{"compound": "neutral OV center in 3C-SiC", "method": "ΔSCF r²SCAN with transition dipole from the orbitals", "radiative lifetime [ns]": 26.3}
{"compound": "center formed by B→C substitution at (-1,0) and (1,2), N→C at (0,1) and (1,1), N→O at (-1,1) and B→Be at (-1,1) in (+2.5, +2.5)%-strained hexagonal BN", "method": "r²SCAN ΔSCF energy and orbital transition dipole, with a fixed refractive index", "radiative lifetime [ns]": 10.8}
{"compound": "3C-SiC:OV⁰ (back atom: C) at ε = (−1, −1, 0)%", "method": "ΔSCF r²SCAN with transition dipole from the orbitals", "radiative lifetime [ns]": 23.8}